First-principles data

We ran ωB97M-V/SMD//B3LYP-D4 with no outer waters on [Mo(C2H4NO2)(OH)3(H2O)] dissolved in water (distorted octahedral, triplet, ligand bound by 1 amine N and 1 carboxyl O; ligand, in any protonation state: glycinate) and found that its Mo–O(carboxyl) Wiberg bond index is 0.47, its Mo–ligand Wiberg bond order (amine N donor) is 0.33, its lowest Wiberg index between molybdenum and a hydroxo ligand is 0.71, its greatest Wiberg bond index from Mo to a hydroxido ligand is 0.83 and its Wiberg bond index for Mo–O(aqua) is 0.26.